Computed values

Ga3P2As (Cc), (010) surface, 11.7 Å film / HSE06 / computed band gap 1.7 eV
Ta3Ti3GeSi2 (P-62m) / PBEsol / volume 16 Å³ per atom
AuScCaTe3(010) surface (P2_1/m), film thickness 10.3 Å / HSE06 / ionization potential 4.8 eV
Ga3In4Sb7 (R3), Te at the Sb position (Te(Sb)) (site 2 of 3), 1 of 14 replaced / PBEsol (remark: doubtful) / substitution energy -0.2 eV